Calculated properties

Task: estimate the r2SCAN meta-GGA result for a neutral Se monovacancy (site 9 of 9) in ordered PtS$_{0.2}$Se$_{1.8}$ (P3m1) (60-site supercell, all Δμ = 0 relative to the elemental phases) (remark: doubtful: it includes the strain energy of another functional's geometry).
Answer: formation energy 1.82 eV

Task: estimate the SevenNet-0 (machine-learned potential) result for a neutral Sc monovacancy (13-fold site) in MgSc$_{3}$Au$_{2}$ (P4/mmm) (54-site supercell, all Δμ = 0 relative to the elemental phases).
Answer: formation energy 1.35 eV

Task: estimate the r2SCAN meta-GGA result for a neutral Pd-on-Zn antisite (next to 4 Pd and 4 Zn) in TiPdZn2 (F-43m) (32-atom cell, from the pure elements).
Answer: formation energy 0.05 eV

Q: What does N12 give for a neutral Te monovacancy (site 5 of 6) in TaTe$_{3}$ (P2$_{1}$/m) (32-atom simulation cell, Ta-rich chemical potentials) (remark: doubtful: it includes the strain energy of another functional's geometry)?
A: The formation energy is 2.16 eV.